{"compound": "Sc4CoPd2Zn", "space_group": "R-3m", "method": "DFT-PBEsol", "B0 [GPa]": 113}
{"compound": "tetragonal TiWN", "space_group": "No. 129", "method": "DFT-PBEsol", "B0 [GPa]": 276}
{"compound": "orthorhombic TaAu₂", "space_group": "No. 71", "method": "PET-OMat-S (machine-learned potential)", "B0 [GPa]": 187}
{"compound": "rhombohedral Sc₄AuAg₂Al", "space_group": "No. 166", "system": "fixed Sc₄AuAg₂In cell", "method": "DFT (r2SCAN)", "B0 [GPa]": 81}
{"compound": "monoclinic Ti₄CoSe₈", "space_group": "No. 12", "method": "PET-OMat-S (machine-learned potential)", "B0 [GPa]": 52}
{"compound": "hexagonal LaNi₂In", "space_group": "No. 194", "method": "SevenNet-l3i5 (machine-learned potential)", "B0 [GPa]": 73}
{"compound": "Mo2CrTaN4", "space_group": "P-3m1", "method": "HSE12s", "B0 [GPa]": 356}
{"compound": "orthorhombic FeCo₃Ni₂", "space_group": "No. 65", "method": "EAM (force field)", "B0 [GPa]": 168}
{"compound": "hexagonal SrAl₂P₂", "space_group": "No. 194", "method": "DFT (LDA)", "B0 [GPa]": 69}
{"compound": "BaRu2BiP", "space_group": "I4mm", "method": "PET-OMAD-S (machine-learned potential)", "B0 [GPa]": 66}
{"compound": "tetragonal Ca₂BiI", "space_group": "No. 123", "method": "DFT (r2SCAN)", "B0 [GPa]": 32}
{"compound": "trigonal Y₂Pt₃PdGa₂", "space_group": "No. 156", "method": "hybrid DFT (HSE06)", "B0 [GPa]": 130}
{"compound": "SbIn3Te6", "space_group": "P21/m", "method": "SevenNet-l3i5+D3(BJ) (machine-learned potential)", "B0 [GPa]": 25}
{"compound": "trigonal SrHfTeO₆", "space_group": "No. 149", "system": "fixed SrPtTeO₆ cell", "method": "DFT (r2SCAN)", "B0 [GPa]": 117}
{"compound": "orthorhombic CoPd₅Ni₆", "space_group": "No. 25", "method": "EAM (force field)", "B0 [GPa]": 152}
{"compound": "Fe2Ir4Pt3", "space_group": "C2/m", "method": "PET-OMat-S (machine-learned potential)", "remark": "not the ground state", "B0 [GPa]": 214}
{"compound": "trigonal Pt₂ZnIn₂", "space_group": "No. 164", "system": "at a pressure of 8 GPa", "method": "DFT (r2SCAN)", "B0 [GPa]": 174}
{"compound": "tetragonal La₂FeAlO₆", "space_group": "No. 123", "method": "MACE-MPA-0 (machine-learned potential)", "B0 [GPa]": 176}
{"compound": "rhombohedral MoAu₃", "space_group": "No. 166", "method": "HSEsol", "B0 [GPa]": 203}
{"compound": "orthorhombic PbVO₃", "space_group": "No. 62", "system": "fixed CaVO₃ cell", "method": "DFT (r2SCAN)", "B0 [GPa]": 297}
{"compound": "tetragonal Co₂PtAl₃", "space_group": "No. 123", "method": "DFT (LDA)", "B0 [GPa]": 206}
{"compound": "GeTiO3", "space_group": "Pm-3m", "method": "rev-vdW-DF2+U", "B0 [GPa]": 181}
{"compound": "PtAuO2", "space_group": "P2/m", "method": "DFT-PBEsol", "B0 [GPa]": 85}
{"compound": "tetragonal WIrNi₂", "space_group": "No. 139", "method": "PET-OMat-S (machine-learned potential)", "B0 [GPa]": 265}